When a parallel bilayer of CdI2-type CaCl2 sliding from AbC AbC to AbC BcA stacking (stacking notation starts at the bottom, capitals mark anions) is calculated with rev-vdW-DF2 (remark: not checked against measurements), the lattice parameter fixed to that of the isolated monolayer is 4.076 angstrom and the peak interlayer shear stress (out of AbC BcA stacking) is 295 MPa.